Calculated properties

rhombohedral GaIn3Te2Se2 (R3m), +2.25% shear strain between [1-100] and [11-20] by PBE0+SOC → computed min. direct gap 0.930 eV
monoclinic GeSnS3Se (Pm) by rev-vdW-DF2 → computed min. direct gap 0.520 eV